* H3PO4 attack on the germanium model cluster GeH2(GeH3)-GeH3 with Ge–Ge bond rupture in aqueous solution, 3 further explicit waters, etchant at 1 mol/L, direct path with no adduct: r²SCAN-D4/SMD//B3LYP-D4 (remark: this method missed its lab check) G(reactant complex) − G(separated reactants) at 25 °C 30.0 kJ/mol, Gibbs free energy of TS1 (Ge–O formation, Ge–Ge cleavage and H transfer) relative to the separated reactants at 25 °C 166.1 kJ/mol, relative Gibbs energy ΔG of the intermediate (bond cleaved, incoming group bound to the central atom, 25 °C, separated reactants as zero) 152.4 kJ/mol, relative Gibbs energy of the post-reaction complex (25 °C, separated reactants as zero) 33.9 kJ/mol
* the aqueous cleavage of the Si-N bond of Si(NH2)3-NHBH2 (a cluster model of SiBN) by F⁻, 3 further explicit waters, etchant at 1 mol/L, associative path: DLPNO-CCSD(T)/CBS//B3LYP-D4 plus ωB97M-V/SMD solvation (remark: this method missed its lab check) G(reactant complex) − G(separated reactants) at 25 °C 27.7 kJ/mol, G(TS1) − G(separated reactants) for Si–F formation at 25 °C 73.5 kJ/mol, Gibbs free energy change for forming the intermediate adduct from the separated reactants at 25 °C 39.5 kJ/mol, Gibbs energy of the Si–N cleavage/H-transfer transition state TS2 at 25 °C relative to the reactants at infinite separation 119.8 kJ/mol, relative Gibbs energy of the post-reaction complex (25 °C, separated reactants as zero) -10.4 kJ/mol
* the aqueous cleavage of the Si-O bond of Si(OH)F2-OSiH3 (a cluster model of SiO2) by water (helped by NH4⁺), 3 further explicit waters, etchant at 1 mol/L, associative path: ωB97M-V/SMD//B3LYP-D4 (remark: this method missed its lab check) G(reactant complex) − G(separated reactants) at 25 °C 19.0 kJ/mol, G(TS1) − G(separated reactants) for Si–O formation at 25 °C 39.5 kJ/mol, free-energy difference at 25 °C (first intermediate, an adduct, minus separated reactants) 28.4 kJ/mol, G_rel of intermediate 2 (adduct, 25 °C, reference: reactants at infinite separation) 35.5 kJ/mol, G(INT3, adduct) − G(separated reactants) at 25 °C 50.2 kJ/mol, relative Gibbs energy of the post-reaction complex (25 °C, separated reactants as zero) 28.8 kJ/mol
* aqueous cleavage of the Si-O bond of SiF2-O in the ring SiF2O(SiH2O) (a cluster model of strained SiO2) by F⁻, 3 further explicit waters, etchant at 1 mol/L, associative path: ωB97M-V/C-PCM//B3LYP-D4 (remark: this method missed its lab check) G(reactant complex) − G(separated reactants) at 25 °C 43.8 kJ/mol, Gibbs free energy change for forming the intermediate adduct from the separated reactants at 25 °C -75.8 kJ/mol, G(TS2) − G(separated reactants) for the Si–O bond-breaking step at 25 °C -59.7 kJ/mol, relative Gibbs energy of the post-reaction complex (25 °C, separated reactants as zero) -145.6 kJ/mol
* aqueous cleavage of the Si-O bond of Si(OH)2-O in the ring Si(OH)2O(Si(OH)2O)3 (a cluster model of SiO2) by HF2⁻, 3 further explicit waters, etchant at 1 mol/L, associative path: LC-ωPBE-D3(BJ)/SMD//B3LYP-D4 (remark: this method missed its lab check) G(reactant complex) − G(separated reactants) at 25 °C -19.4 kJ/mol, ΔG_TS1 referenced to the separate reactants (Si–F bond making and H transfer, T = 25 °C) 32.8 kJ/mol, free-energy difference at 25 °C (first intermediate, an adduct, minus separated reactants) 5.5 kJ/mol, G_rel of the 2nd TS (H transfer, 25 °C, reference: reactants at infinite separation) 17.8 kJ/mol, G_rel of intermediate 2 (adduct, 25 °C, reference: reactants at infinite separation) 14.8 kJ/mol, G(INT3, adduct) − G(separated reactants) at 25 °C 20.1 kJ/mol
* H3PO4-mediated Ge–O cleavage of Ge(OH)3-OSi(OH)3 in water (cluster model for the oxide of SiGe), 3 further explicit waters, etchant at 1 mol/L, associative path: r²SCAN-D4/SMD//B3LYP-D4 (remark: this method missed its lab check) G(reactant complex) − G(separated reactants) at 25 °C -10.5 kJ/mol, G(TS1) − G(separated reactants) for Ge–O formation at 25 °C 19.6 kJ/mol, free-energy difference at 25 °C (first intermediate, an adduct, minus separated reactants) 5.2 kJ/mol, G_rel of the 2nd TS (H transfer, 25 °C, reference: reactants at infinite separation) 21.5 kJ/mol, G_rel of intermediate 2 (adduct, 25 °C, reference: reactants at infinite separation) 24.4 kJ/mol, Gibbs energy ΔG of the Ge–O bond-breaking transition state TS3 at 25 °C referenced to infinitely separated reactants 29.4 kJ/mol
* Si-F hydrolysis of Si(OSiH3)3-F (fluorinated SiO2 cluster model, aqueous, H3PO4-assisted), 3 further explicit waters, etchant at 1 mol/L, associative path: LC-ωPBE-D3(BJ)/SMD//B3LYP-D4 (remark: this method missed its lab check) G(reactant complex) − G(separated reactants) at 25 °C 31.7 kJ/mol, G(TS1) − G(separated reactants) for Si–O formation at 25 °C 57.3 kJ/mol, free-energy difference at 25 °C (first intermediate, an adduct, minus separated reactants) 48.8 kJ/mol, G(TS3, Si-F breaking + H transfer) − G(separated reactants) at 25 °C 67.7 kJ/mol, relative Gibbs energy of the post-reaction complex (25 °C, separated reactants as zero) 34.0 kJ/mol
* the aqueous oxidation of the Si-Si bond of SiH(OSiH3)2-SiH3 (a cluster model of silicon's native oxide) by peracetic acid, 3 further explicit waters, etchant at 1 mol/L, multistep oxidation: ωB97M-V/C-PCM//B3LYP-D4 (remark: this method missed its lab check) G(reactant complex) − G(separated reactants) at 25 °C 36.7 kJ/mol, first transition-state Gibbs energy referenced to infinitely separated reactants (silicon–oxygen bond formation and 2 hydrogen transfers, 25 °C) 79.6 kJ/mol, Gibbs free energy change for forming the intermediate adduct from the separated reactants at 25 °C 73.7 kJ/mol, ΔG(TS2) vs. separated reactants (Si–O forming, Si–Si and O–O breaking, 2 H transfers, 25 °C) 91.8 kJ/mol, relative Gibbs energy of the post-reaction complex (25 °C, separated reactants as zero) -526.3 kJ/mol
* SiH(SiH3)2-SiH3 + HF + H3O⁺ (aqueous Si–Si cleavage, Si cluster model), 3 further explicit waters, etchant at 1 mol/L, its parts already together, associative path: PBE0-D3(BJ)/SMD//B3LYP-D4 (remark: this method missed its lab check) G(reactant complex) − G(separated reactants) at 25 °C 30.6 kJ/mol, first transition-state Gibbs energy referenced to infinitely separated reactants (silicon–fluorine bond formation and 4 hydrogen transfers, 25 °C) 139.6 kJ/mol, Gibbs free energy change for forming the intermediate adduct from the separated reactants at 25 °C 140.4 kJ/mol, relative Gibbs free energy of transition state 2 at 25 °C (Si–Si bond cleavage and H transfer, separated reactants taken as zero) 154.3 kJ/mol, relative Gibbs energy of the post-reaction complex (25 °C, separated reactants as zero) -2.1 kJ/mol
* breaking of the Si-O bond in a cluster model of SiO2, Si(OSiH3)(OH)2-OSiH3, on reaction with H2F3⁻ in the aqueous phase, 3 further explicit waters, etchant at 1 mol/L, associative path: ωB97M-V/C-PCM//B3LYP-D4 (remark: this method missed its lab check) G(reactant complex) − G(separated reactants) at 25 °C 14.3 kJ/mol, G(TS1) − G(separated reactants) for Si–F formation at 25 °C 57.5 kJ/mol, Gibbs free energy change for forming the intermediate adduct from the separated reactants at 25 °C 35.7 kJ/mol, relative Gibbs energy of TS2 at 25 °C (Si-O cleavage and 2 H transfers, separated reactants set to zero) 41.6 kJ/mol, relative Gibbs energy of the post-reaction complex (25 °C, separated reactants as zero) 16.7 kJ/mol
* Si–Ge bond cleavage in Si(OH)3-GeH3 (a cluster model of SiGe) by HF in aqueous solution, 3 further explicit waters, etchant at 1 mol/L, associative path: PBE0-D3(BJ)/SMD//B3LYP-D4 (remark: this method missed its lab check) G(reactant complex) − G(separated reactants) at 25 °C 16.1 kJ/mol, first transition-state Gibbs energy referenced to infinitely separated reactants (silicon–fluorine bond formation and 2 hydrogen transfers, 25 °C) 54.5 kJ/mol, free-energy difference at 25 °C (first intermediate, an adduct, minus separated reactants) 37.5 kJ/mol, G(TS2) − G(separated reactants) for the Si–Ge bond-breaking step at 25 °C 55.2 kJ/mol, free energy of intermediate 2, with the bond cleaved and a new group on the centre, relative to the isolated reactants at 25 °C 31.8 kJ/mol, relative Gibbs energy of the post-reaction complex (25 °C, separated reactants as zero) -79.9 kJ/mol
* breaking of the Si-O bond in a cluster model of SiO2, Si(OH)3-OSi(OH)3, on reaction with HF2⁻ in the aqueous phase, 1 further explicit water, etchant at 1 mol/L, associative path: ωB97M-V/C-PCM//B3LYP-D4 (remark: this method missed its lab check; with so few waters the separated reactants lie too high, so the etchant seems too reactive) G(reactant complex) − G(separated reactants) at 25 °C -10.9 kJ/mol, G(TS1) − G(separated reactants) for Si–F formation at 25 °C 22.9 kJ/mol, Gibbs free energy change for forming the intermediate adduct from the separated reactants at 25 °C 12.4 kJ/mol, Gibbs energy of the Si–O cleavage/H-transfer transition state TS2 at 25 °C relative to the reactants at infinite separation 27.5 kJ/mol, relative Gibbs energy of the post-reaction complex (25 °C, separated reactants as zero) -3.0 kJ/mol
* the aqueous cleavage of the B-F bond of [BF3-F]⁻ by OH⁻, 3 further explicit waters, etchant at 1 mol/L, direct path with no adduct: PBE0-D3(BJ)/SMD//B3LYP-D4 (remark: this method missed its lab check; continuum solvation is poor at so high a charge) G(reactant complex) − G(separated reactants) at 25 °C 35.9 kJ/mol, ΔGTS vs. isolated reactants (B–O formation + B–F scission + H transfer, T = 25 °C) 199.0 kJ/mol, relative Gibbs energy of the post-reaction complex (25 °C, separated reactants as zero) -4.6 kJ/mol
* the aqueous oxidation of the Ge-Sn bond of GeF3-SnH3 (a cluster model of GeSn) by peracetic acid, 3 further explicit waters, etchant at 1 mol/L, multistep oxidation: ωB97M-V/C-PCM//B3LYP-D4 (remark: this method missed its lab check) G(reactant complex) − G(separated reactants) at 25 °C 21.9 kJ/mol, Gibbs free energy change from the isolated reactants to the first intermediate, in which the bond remains intact, at 25 °C 25.7 kJ/mol, Gibbs energy of the second transition state relative to the separated reactants (Sn-O forms, Ge-Sn breaks and H transfer, 25 °C) 66.1 kJ/mol, free energy of INT2 (bond broken, no replacement group bound) with respect to the isolated reactants at 25 °C 23.7 kJ/mol, Gibbs free energy of TS3 (H transfer) relative to the separated reactants at 25 °C 55.3 kJ/mol, Gibbs energy of the third intermediate relative to the separated reactants (with the bond broken and nothing in its place, 25 °C) 10.8 kJ/mol
* aqueous-phase hydrolysis of the Si-O linkage by H3O⁺ in the Si(OH)3-OSi(OH)3 cluster representing SiO2, 4 further explicit waters, etchant at 1 mol/L, associative path: PBE0-D3(BJ)/SMD//B3LYP-D4 (remark: this method missed its lab check; probably too high, as the hydronium must stay beside the bond) G(reactant complex) − G(separated reactants) at 25 °C 2.5 kJ/mol, G(TS1) − G(separated reactants) for Si–O formation at 25 °C 65.1 kJ/mol, free-energy difference at 25 °C (first intermediate, an adduct, minus separated reactants) 58.7 kJ/mol, G_rel of intermediate 2 (adduct, 25 °C, reference: reactants at infinite separation) 73.7 kJ/mol, G(INT3, adduct) − G(separated reactants) at 25 °C 80.6 kJ/mol, Gibbs free energy of the fourth transition state (Si-O bond cleavage) relative to the separated reactants at 25 °C 82.0 kJ/mol
* aqueous Ge-H scission on germanium (Ge(GeH3)3-H cluster) with F⁻ as the etching species, 3 further explicit waters, etchant at 1 mol/L, direct path with no adduct: PBE0-D3(BJ)/SMD//B3LYP-D4 (remark: this method missed its lab check) G(reactant complex) − G(separated reactants) at 25 °C 32.3 kJ/mol, Gibbs energy of activation Δ‡G from separated reactants (germanium–fluorine bond formation, germanium–hydrogen bond cleavage and hydrogen transfer, T = 25 °C) 169.3 kJ/mol, relative Gibbs energy of the post-reaction complex (25 °C, separated reactants as zero) 82.3 kJ/mol
* the aqueous cleavage of the Si-O bond of C6H18O3Si3 (SMILES C[Si]1(C)O[Si](C)(C)[O:2][Si:1](C)(C)O1, between its mapped atoms) by OH⁻, 3 further explicit waters, etchant at 1 mol/L, associative path: r²SCAN-D4/SMD//B3LYP-D4 (remark: this method missed its lab check) G(reactant complex) − G(separated reactants) at 25 °C 39.2 kJ/mol, G(TS1) − G(separated reactants) for Si–O formation at 25 °C 64.0 kJ/mol, Gibbs free energy change for forming the intermediate adduct from the separated reactants at 25 °C 58.1 kJ/mol, G(TS2) − G(separated reactants) for the Si–O bond-breaking step at 25 °C 67.7 kJ/mol, relative Gibbs energy of the post-reaction complex (25 °C, separated reactants as zero) -4.4 kJ/mol
* cleavage of the Si–N bond of the silicon nitride cluster model Si(NH2)2F-NHSiH3 by H3PO4 in aqueous solution, 4 further explicit waters, etchant at 1 mol/L, associative path: ωB97M-V/C-PCM//B3LYP-D4 (remark: this method missed its lab check) G(reactant complex) − G(separated reactants) at 25 °C 14.4 kJ/mol, G(TS1) − G(separated reactants) for Si–O formation at 25 °C 18.9 kJ/mol, free-energy difference at 25 °C (first intermediate, an adduct, minus separated reactants) -31.6 kJ/mol, G(TS2, 2 H transfers) − G(separated reactants) at 25 °C 7.4 kJ/mol, G_rel of intermediate 2 (adduct, 25 °C, reference: reactants at infinite separation) -49.6 kJ/mol, relative Gibbs energy of the third transition state (Si-O bond formation, 25 °C, separated reactants = 0) -30.8 kJ/mol
* Si–O bond cleavage in Si(OSiH3)F2-OSiH3 (a cluster model of SiO2) by HF in aqueous solution, no further explicit waters, etchant at 1 mol/L, associative path: DLPNO-CCSD(T)/CBS//B3LYP-D4 plus ωB97M-V/SMD solvation (remark: this method missed its lab check) G(reactant complex) − G(separated reactants) at 25 °C 29.2 kJ/mol, ΔG_TS1 referenced to the separate reactants (Si–F bond making and H transfer, T = 25 °C) 120.8 kJ/mol, Gibbs free energy change for forming the intermediate adduct from the separated reactants at 25 °C 31.5 kJ/mol, G(TS2) − G(separated reactants) for the Si–O bond-breaking step at 25 °C 31.4 kJ/mol, relative Gibbs energy of the post-reaction complex (25 °C, separated reactants as zero) 13.3 kJ/mol
* Si–C bond cleavage by aqueous OH⁻ in the low-k organosilicate cluster model SiF3-CH3, 3 further explicit waters, etchant at 1 mol/L, associative path: ωB97M-V/SMD//B3LYP-D4 (remark: this method missed its lab check) G(reactant complex) − G(separated reactants) at 25 °C 31.8 kJ/mol, ΔG_TS1 referenced to the separate reactants (Si–O bond making and H transfer, T = 25 °C) 36.9 kJ/mol, Gibbs free energy change for forming the intermediate adduct from the separated reactants at 25 °C -47.0 kJ/mol, Gibbs energy of the second transition state relative to the separated reactants (Si-O forms, Si-C breaks and H transfer, 25 °C) 93.1 kJ/mol, relative Gibbs energy of the post-reaction complex (25 °C, separated reactants as zero) -149.4 kJ/mol
* Si–C bond cleavage by aqueous OH⁻ in the low-k organosilicate cluster model Si(CH3)3-CH3, 3 further explicit waters, etchant at 1 mol/L, direct path with no adduct: ωB97M-V/C-PCM//B3LYP-D4 (remark: this method missed its lab check) G(reactant complex) − G(separated reactants) at 25 °C 40.2 kJ/mol, Gibbs energy of the transition state relative to the separated reactants (Si-O forms, Si-C breaks and 2 H transfers, 25 °C) 172.7 kJ/mol, relative Gibbs energy of the post-reaction complex (25 °C, separated reactants as zero) -76.3 kJ/mol
* the aqueous cleavage of the Ge-O bond of Ge(GeH3)3-OH (a cluster model of germanium) by HF with H3O⁺, 3 further explicit waters, etchant at 1 mol/L, its parts already together, associative path: PBE0-D3(BJ)/SMD//B3LYP-D4 (remark: this method missed its lab check) G(reactant complex) − G(separated reactants) at 25 °C 1.9 kJ/mol, ΔG_TS1 referenced to the separate reactants (Ge–F bond making and H transfer, T = 25 °C) 20.3 kJ/mol, Gibbs free energy change for forming the intermediate adduct from the separated reactants at 25 °C 14.6 kJ/mol, Gibbs energy of the Ge–O cleavage/H-transfer transition state TS2 at 25 °C relative to the reactants at infinite separation 14.7 kJ/mol, relative Gibbs energy of the post-reaction complex (25 °C, separated reactants as zero) -6.0 kJ/mol
* the aqueous cleavage of the Si-O bond of SiF3-OSi(OH)2F (a cluster model of SiO2) by H3PO4, 3 further explicit waters, etchant at 1 mol/L, associative path: LC-ωPBE-D3(BJ)/SMD//B3LYP-D4 (remark: this method missed its lab check) G(reactant complex) − G(separated reactants) at 25 °C 16.3 kJ/mol, G(TS1) − G(separated reactants) for Si–O formation at 25 °C 21.9 kJ/mol, free-energy difference at 25 °C (first intermediate, an adduct, minus separated reactants) -4.4 kJ/mol, ΔG of TS2 vs. separated reactants (Si–O formation, 25 °C) 28.5 kJ/mol, G_rel of intermediate 2 (adduct, 25 °C, reference: reactants at infinite separation) 9.9 kJ/mol, G(INT3, adduct) − G(separated reactants) at 25 °C 27.8 kJ/mol
* Ti–O bond cleavage in TiF3-OTi(OH)3 (a cluster model of TiO2) by HF in aqueous solution, 3 further explicit waters, etchant at 1 mol/L, a path on which the metal first binds the new group: ωB97M-V/SMD//B3LYP-D4 (remark: this method missed its lab check; includes the metal's uptake of water; the metal may hold too few waters; forms with a further bridge, which can be much lower, were left out) G(reactant complex) − G(separated reactants) at 25 °C -16.1 kJ/mol, first transition-state Gibbs energy referenced to infinitely separated reactants (titanium–fluorine bond formation and 2 hydrogen transfers, 25 °C) 7.4 kJ/mol, ΔG(INT) relative to isolated reactants (bond unbroken, new metal-bound group other than H₂O, T = 25 °C) -58.4 kJ/mol, relative Gibbs energy of the post-reaction complex (25 °C, separated reactants as zero) -45.6 kJ/mol